DFT results

| Formula | System | Method | Remark | Result |
|---|---|---|---|---|
| reaction SiCl2(AsH3)(g) + e⁻ → SiCl2(g) + AsH3⁺(g) + 2e⁻ | - | CCSD(T)//ωB97X-D3(BJ) | not checked against measurements | thermodynamic threshold (T = 0 K) 9.82 eV |
| formation of SiF(GeH3)2(SiH3) and H2 from HF and SiH(GeH3)2(SiH3) in aqueous solution | undissociated solutes at 1 mol L⁻¹ in pure water, no explicit solvent molecules | DLPNO-CCSD(T)/CBS//B3LYP-D4 plus ωB97M-V/SMD solvation | checked against only a few measurements; the continuum hydrates HF too weakly | ΔG of reaction (25 °C) -66.3 kJ mol⁻¹ |
| elementary step CHCHCCHCHC* + * → CHCCHCHC* + CH* on Ni(111) | - | rev-vdW-DF2 | not checked against measurements | surface reaction energy ΔE, each adsorbate in its own cell -0.20 eV |
| the gas-phase reaction PMe2(OSiMe3) → PMe2 + OSiMe3 | - | a collision-limit estimate on CCSD(T)//PBE0-D3(BJ) | not checked against measurements | log₁₀ of the upper-bound high-pressure-limit rate coefficient in s⁻¹ at 200 °C -26.8; log₁₀ of the upper-bound high-pressure-limit rate coefficient in s⁻¹ at 300 °C -18.7; log₁₀ of the upper-bound high-pressure-limit rate coefficient in s⁻¹ at 400 °C -13.0 |
| clean Si(111)-2×2 with adatoms | band of the bend of SiH bonded to four Si (2 modes per cell) at the reacting site after the step Si2H6(g) → Si2H5* + H* (at an adatom and the nearest rest atom (bare Si and bare Si)), simulation cell of 1.5 nm² | rev-vdW-DF2 | the product may have lower forms | intensity-weighted band centre (harmonic) 543 1/cm |
| RhCl3 + SiH2 → Rh(SiH2Cl)Cl2 (insertion, gas phase) | - | transition-state theory with Eckart tunneling on CCSD(T)//ωB97X-D3(BJ) | the same calculation in ωB97M-V missed its lab check on rates; in ωB97M-V at 300 °C it's limited by collisions, so only an upper bound; a ground state's spin is unsure; needs a change of spin, so may be far slower; overstated, as the saddle lies below the reactants; may be far slower at low pressure; its basis overbinds saddles with such heavy atoms, so the barrier is probably too low | log10 of the high-pressure-limit rate constant (cm³ molecule⁻¹ s⁻¹) for the singlet pathway at 100 °C -9.4; log10 of the high-pressure-limit rate constant (cm³ molecule⁻¹ s⁻¹) for the singlet pathway at 200 °C -9.3; log10 of the high-pressure-limit rate constant (cm³ molecule⁻¹ s⁻¹) for the singlet pathway at 300 °C -9.3; log10 of the high-pressure-limit rate constant (cm³ molecule⁻¹ s⁻¹) for the singlet pathway at 400 °C -9.2 |
| clean (0001) surface of cobalt | reacted Si2Cl6 (split into Cl3Si2 (on Co) and 3 × Cl (on Co)), surface coverage 1.19 nm⁻² | r²SCAN on r²SCAN+rVV10 geometries | other products may be lower | WF after adsorption 5.08 eV |
| (100) crystal face of the δ form of ZnCl2 | reaction Zn(TMEDA)* + 2 Cl* → Zn vacancy + ZnCl2(TMEDA)(g) (TMEDA = tetramethylethylenediamine) at a top Zn atom (originally bonded to 4 Cl), cell area 1.82 nm² | HSE06-D3(BJ)//r²SCAN+rVV10 | not checked against measurements | energy cost of releasing the etch product from the surface into the gas phase 1.78 eV |
| 4-atom Ag cluster on Ru(0001), with a full layer of H in fcc hollows | lowest-energy structure found, unreacted with the surface | r²SCAN+rVV10 | this method missed its lab check | island binding energy per atom with respect to well-separated adatoms (> 0 if bound) 0.39 eV; single-atom removal energy, referenced to an isolated adatom on the surface 0.66 eV; energy per atom relative to the bulk metal 0.78 eV; mean adsorption energy per atom relative to free atoms (positive = exothermic) 2.39 eV; E_frag (2 + 2 atoms, fragments adsorbed) 1.14 eV |
| rutile phase of TiO2 | (111) film at -3% biaxial strain, space group Cm, the ideal rutile cell's axes a ≤ b | r²SCAN+rVV10 | not checked against measurements | unit-cell edge length a 4.486 Å; length of lattice vector b 4.486 Å; cell length c 2.963 Å; cell volume per formula unit 29.78 Å3; largest absolute difference between a cell angle and 90° 2.0 deg |
| amorphous Ga-Zn oxide (Ga:Zn = 1:1) | O atom (bonded to 1 Ga and 3 Zn; 2.74 Å from the defect) at an O vacancy (charge +2; the missing O was bonded to 2 Ga and 2 Zn; nearest metals Ga at 1.8 Å, Ga at 2.4 Å, Zn at 2.5 Å, Zn at 2.8 Å and Zn at 2.8 Å) | r2SCAN | such values missed their lab check; a learned potential made the glass; includes a lasting rearrangement of the glass | nuclear quadrupole coupling constant C_Q of ¹⁷O 2.47 MHz; asymmetry parameter of the nuclear quadrupole interaction 0.45 |
| gas-phase reaction CH3CH2OH + Si(NH2)4 → NH3 + Si(NH2)3(OCH2CH3) | second reactant: a molecular model of an amino group; surface modeled: silicon nitride | transition-state theory with Eckart tunneling on PBE0-D3(BJ)//ωB97X-D3(BJ) | not checked against measurements | log₁₀ of the second-order rate constant (cm³ molecule⁻¹ s⁻¹) in the infinite-pressure limit at 100 °C -22.8; log₁₀ of the second-order rate constant (cm³ molecule⁻¹ s⁻¹) in the infinite-pressure limit at 200 °C -21.1; log₁₀ of the second-order rate constant (cm³ molecule⁻¹ s⁻¹) in the infinite-pressure limit at 300 °C -20.0; log₁₀ of the second-order rate constant (cm³ molecule⁻¹ s⁻¹) in the infinite-pressure limit at 400 °C -19.2 |